According to HISS, Hf2S3Se (space group C2/m) has a calculated minimum direct energy gap of 1.972 eV.
According to DFT (PBEsol), Li2MgCdBiSb (space group Pmm2) (+1.8% shear strain between [001] and [100]) (remark: without LO-TO splitting) has a highest Γ-point phonon frequency of 310 cm-1.
According to rVV10, Zr3SSe5 (space group P31m) has a calculated band gap of 0.32 eV.
At the DFT-LDA level, TlAlPAs (space group Cm) (remark: doubtful: the gap is so narrow that the bands may be inverted) shows a hole effective mass (harmonic mean over directions) of 0.067 m_0.
At the HSEsol level, InScCu2O2Te2 (space group P4mm) (at 15 GPa) shows a mean atomic volume of 14.9 Å3/atom.
According to DFT (PBEsol), Cu6MgAl (space group P-6m2) (on the lattice of Cu6ZnAl) has a mean density of states in a window of roughly ±0.2 eV centred on EF of 0.317 states/eV per atom.
At the DFT-LDA level, Ag2Ni2AsP (space group P4mm) shows a mean density of states in a window of roughly ±0.2 eV centred on EF of 0.694 states/eV per atom.
At the DFT (PBEsol) level, Sc2AlN3 (space group P-3m1) (+0.8% biaxial strain in the (0001) plane) shows a mean atomic volume of 10.3 Å3/atom.
At the r2SCAN meta-GGA level, La3NOS2 (space group C2/m) (+0.75% shear strain between [100] and [010]) shows an average nearest-neighbour interatomic distance of 2.507 angstrom, a minimum distance from La to its nearest neighbors of 2.262 angstrom and a distance from lanthanum to the furthest atom in its first coordination sphere of 2.485 angstrom.
At the DFT (PBEsol) level, orthorhombic cadmium diphosphide shows a formation energy from the elements of -0.11 eV per atom.
According to HSE06 hybrid DFT, K3MgCuBiO6 (space group C2) has an average nearest-neighbor distance at the 6-coordinate Cu site of 2.197 angstrom.
At the r²SCAN+rVV10 level, MgMnCo2 (space group P4/mmm) (-2.25% biaxial strain in the (001) plane, other dimensions held) shows a total magnetic moment per atom of 0.95 Bohr magnetons per atom.
According to DFT (PBEsol), Ni3S (space group Cmcm) (on the lattice of Pd3S) has a mean density of states in a window of roughly ±0.2 eV centred on EF of 1.727 states/eV per atom.
According to PET-OMAD-S+D3(BJ) (machine-learned potential), YWN3 (space group Cmcm) has a mean atomic volume of 13.1 Å3/atom.
According to LMBJ, BeGePAs (space group I2_12_12_1) has a calculated minimum direct energy gap of 1.760 eV.
According to PET-MAD-S 1.6 (machine-learned potential), chalcopyrite copper indium diselenide (space group I-42d) (+0.8% uniaxial strain along [110]) has a direction-averaged lattice contribution to the thermal conductivity at 300 K of 6.005 W m⁻¹ K⁻¹, an in-plane (⊥ c) lattice thermal conductivity at 300 K of 5.915 W m⁻¹ K⁻¹, a lattice thermal conductivity κL along c at 300 K of 6.186 W m⁻¹ K⁻¹ and a κl,avg (300 K, no isotope scattering) of 6.037 W m⁻¹ K⁻¹. As measured, unstrained CuInSe2 (I-42d) has a thermal conductivity of 0.086 W/(cm K) (273 K). As measured, unstrained CuInSe2 (chalcopyrite, I-42d) has a thermal conductivity of 3.7 W/(m K) (300 K) and a thermal conductivity of 0.086 W/(cm K), or 8.6 W/(m K).
At the rev-vdW-DF2 level, Mg6Zn2N (space group Fm-3m) shows a mean atomic volume of 17.5 Å3/atom.
At the DFT (PBEsol) level, Sc2YAl2N5 (space group R-3m) shows a mean atomic volume of 10.6 Å3/atom.
According to B1WC, CsRbThSrS4 (space group P2/m) has a calculated minimum direct energy gap of 3.251 eV.
According to DFT (PBEsol), Pd3SnSe5 (space group R3) has a density of 7.812 g/cc, an average nearest-neighbour interatomic distance of 2.519 angstrom, a lattice parameter along the a axis of 6.564 angstrom and an average nearest-neighbor distance at the 3-coordinate Sn site of 2.679 angstrom.
At the HSE06 hybrid DFT level, Hf2Ru3Sn (space group P-3m1) shows a calculated band gap of 0.95 eV.
According to DFT (PBEsol), Cd2HfSnO6 (space group R3) has a transverse sound velocity vt of the polycrystalline aggregate of 3.040 km/s and a Debye temperature ΘD from the average sound velocity of 436.1 K.
At the vdW-DF3-opt1 level, MgAu2ZnSn (space group P3m1) (on the lattice of MgAu2ZnAl) shows a mean density of states in a window of roughly ±0.2 eV centred on EF of 0.187 states/eV per atom.
At the DFT (PBEsol) level, CsAgCl2 (space group R-3m) (remark: without LO-TO splitting) shows a highest Γ-point phonon frequency of 338 cm-1.
At the DFT (PBEsol) level, Au2In2PdSb (space group R3m) shows a mean density of states in a window of roughly ±0.2 eV centred on EF of 0.422 states/eV per atom.
At the vdW-DF-cx level, Sc2Cd (space group P6_3/mmc) shows a mean density of states in a window of roughly ±0.2 eV centred on EF of 0.819 states/eV per atom.
At the LDA+U level, SrCrF6 (space group R-3) shows a maximum local spin moment of 1.933 Bohr magnetons.
According to PET-MAD-S 1.6 (machine-learned potential), BaLaPd2Ga2 (space group P-3m1) has an isotropic shear modulus μ (Hill approximation) of 11.93 GPa, an aggregate Young's modulus Y (VRH) of 33.62 GPa, a single-crystal elastic constant C11 of 85.98 GPa, a single-crystal elastic constant C12 of 69.85 GPa, a single-crystal elastic constant C13 of 49.48 GPa and a single-crystal elastic constant C33 of 65.15 GPa.
At the DFT-LDA level, Pb3S2Se (space group P-3m1) shows a single-crystal elastic constant C44 of 54.88 GPa, a ν_VRH of 0.268, an aggregate compressional wave velocity VP of 3.625 km/s, a transverse sound velocity vt of the polycrystalline aggregate of 2.040 km/s and a Debye temperature ΘD from the average sound velocity of 228.9 K.
At the HSE06 hybrid DFT level, K2YO6I (space group Fm-3m) (+3% biaxial strain in the (001) plane) shows a density of 4.456 g/cc, an average nearest-neighbour interatomic distance of 2.125 angstrom, a minimum distance from Y to its nearest neighbors of 2.190 angstrom, a distance from yttrium to the furthest atom in its first coordination sphere of 2.338 angstrom and a strain component in the direction normal to (001) of -1.151 %.
At the rVV10 level, HfZrTiS6 (space group Cm) (+1.2% uniaxial strain along [010]) shows a lowest zone-center optical phonon frequency (negative if imaginary) of -78.74 cm-1.
According to PET-OMAD-S (machine-learned potential), CuAl3 (space group Pm-3m) has a mean atomic volume of 14.7 Å3/atom.